Crystal & Space group & Theory & Remark & Result \\
\hline
stannite Cu$_{2}$HgSiTe$_{4}$ & - & HSE & - & average volume per atom 28.2 Å3/atom \\
ScInGaN$_{3}$ & P3m1 & MVS & - & direction-averaged hole mass m$_{h}$ (harmonic mean) 0.666 mₑ \\
ScHBr$_{2}$ & P6$_{3}$/mmc & rev-vdW-DF2+U+SOC & - & calculated minimum direct band gap 2.529 eV \\
VOCl$_{2}$Br & C2/m & r²SCAN & doubtful & CBM effective mass 2.11 mₑ \\